Calculated properties

BaSrAs2 (P2_12_12_1, No. 19) by DFT-PBE => net magnetization 0.00 Bohr magnetons per atom
PtBe (P213) by DFT-PBE => net magnetization 0.00 Bohr magnetons per atom
Na2NiAlF7 (Imma, No. 74) by r²SCAN+U => net magnetization 0.00 Bohr magnetons per atom; vs experiment: saturation moment per atom = 0.0136 μB (spontaneous moment, extrapolated to 0 K, magnetisation)
LaSeBr (P4/nmm, No. 129) by r²SCAN+rVV10 => net magnetization 0.00 Bohr magnetons per atom
(PH4)(PF3)2(PO2F2) (P2, No. 3) by r²SCAN+rVV10 => net magnetization 0.00 Bohr magnetons per atom
Tl2NiTe2 (Pbam) by r²SCAN+rVV10 => net magnetization 0.00 Bohr magnetons per atom
BaPt6B4 (P6/mmm, No. 191) by DFT-r2SCAN => net magnetization 0.00 Bohr magnetons per atom
Ba2Mn2Sn3Sb2 (P4mm, No. 99) by DFT-r2SCAN => net magnetization 0.00 Bohr magnetons per atom